Calculated properties

At the PBEsol level, CoPt₃Pd₄ (space group No. 12) shows a D(E) averaged from about 0.2 eV below to about 0.2 eV above EF of 1.446 states/eV per atom, an electron spin polarization in an energy window around EF of -27.90 % and a maximum atom-resolved spin moment of 2.125 Bohr magnetons.
At the LDA level, Au₄SnSb (space group No. 99) shows a D(E) averaged from about 0.2 eV below to about 0.2 eV above EF of 0.292 states/eV per atom.
At the TM level, Hf2Ti2NbN5 (space group R-3m) shows a D(E) averaged from about 0.2 eV below to about 0.2 eV above EF of 0.354 states/eV per atom.
According to LDA, AgCu3Zn4 (space group P4/mmm) (+1.5% uniaxial strain along [001], other dimensions held) has a D(E) averaged from about 0.2 eV below to about 0.2 eV above EF of 0.255 states/eV per atom, a total energy per atom referenced to zero strain of 1.736 meV per atom and a uniaxial normal stress (compression negative) of 2.796 GPa.